compound  case  method  remark  coating thickness t (highest atom of the surface before coating to highest atom of the monolayer, H ignored) [Å]
bare m-WO3(001) surface  ordered monolayer of the thiol C7H8S (R-SH → RS* + H*, R = benzyl, H* on a surface anion), 1.84 molecules per nm², 1 per cell  rev-vdW-DF2  this kind of calculation missed its lab check; protons moved, so the layer isn't quite the equation's product  3.0
adsorbate-free Ir(111) surface  ordered monolayer of the phosphonic acid C10H6F17O3P (R-PO(OH)2 → RPO3H* + ½ H2, R = 1H,1H,2H,2H-perfluorodecyl), 3.14 molecules per nm², 2 per cell  rev-vdW-DF2  this kind of calculation missed its lab check  13.5
adsorbate-free Cu(110) surface  ordered monolayer of the carboxylic acid C13H26O2 (R-COOH → RCOO* + ½ H2, R = dodecyl), 3.72 molecules per nm², 1 per cell  rev-vdW-DF2  this kind of calculation missed its lab check  12.8
adsorbate-free Al(111) surface  ordered monolayer of the phosphonic acid C6H7O3P (R-PO(OH)2 → RPO3H* + ½ H2, R = phenyl), 4.15 molecules per nm², 2 per cell  rev-vdW-DF2  this kind of calculation missed its lab check  7.0